According to r2SCAN+U, Ca4Mn3SnO12 (calcium manganese tin oxide) (P21/m) has a density of 4.85 g/cm3.

According to r2SCAN meta-GGA, Sc3Ni3AlSi2 (scandium nickel aluminum silicide) (P-62m) has a density of 4.84 g/cm3, a formation energy ΔEcp relative to the most competing phases of 61 meV/atom, a cohesive energy per atom of 5.09 eV atom⁻¹ and a Fermi-level density of states of 0.54 per eV per atom.

According to r2SCAN meta-GGA, KB2O3F (P321) has a density of 2.64 g/cm3, a formation energy ΔEcp relative to the most competing phases of 15 meV/atom and a cohesive energy per atom of 5.95 eV atom⁻¹.

According to r2SCAN+D4, C8H6O4S2 (P-1) has a density of 1.72 g/cm3 and a formation energy ΔEcp relative to the most competing phases of 179 meV/atom.

According to r2SCAN meta-GGA, ScBeSi (scandium beryllium silicide) (P63/mmc) has a density of 3.01 g/cm3, a formation energy ΔEcp relative to the most competing phases of -24 meV/atom, a cohesive energy per atom of 4.79 eV atom⁻¹ and a Fermi-level density of states of 0.41 per eV per atom.

According to r2SCAN meta-GGA, EuTiNb2N4 (P-3m1) has a density of 8.09 g/cm3, a formation energy ΔEcp relative to the most competing phases of 29 meV/atom, a cohesive energy per atom of 6.33 eV atom⁻¹ and a Fermi-level density of states of 0.24 per eV per atom.

At the r2SCAN meta-GGA level, LiScTiO4 (lithium scandium titanium oxide) (I-4m2) shows a density of 3.64 g/cm3 and a cohesive energy per atom of 6.34 eV atom⁻¹.

According to r2SCAN meta-GGA, WRe3O8 (tungsten rhenium oxide) (P2) has a density of 11.46 g/cm3, a cohesive energy per atom of 6.20 eV atom⁻¹ and a Fermi-level density of states of 0.17 per eV per atom.

At the r2SCAN meta-GGA level, Sr5MnO7 (P4/mmm) shows a density of 5.18 g/cm3, a formation energy ΔEcp relative to the most competing phases of 6 meV/atom and a cohesive energy per atom of 5.33 eV atom⁻¹.

Experimentally, RbReO4 (I41/a) has a density of 4.99 g/cm³ (H0_4). According to r2SCAN meta-GGA, scheelite-type RbReO4 has a density of 4.94 g/cm3 and a cohesive energy per atom of 5.33 eV atom⁻¹.

At the r2SCAN meta-GGA level, Na3CoFeO4 (sodium cobalt iron oxide) (C2) shows a density of 3.69 g/cm3 and a cohesive energy per atom of 4.22 eV atom⁻¹.

At the r2SCAN+rVV10 level, MgMnTe2 (magnesium manganese telluride) (Pna21) shows a density of 4.31 g/cm3, a formation energy ΔEcp relative to the most competing phases of 14 meV/atom and a cohesive energy per atom of 3.35 eV atom⁻¹.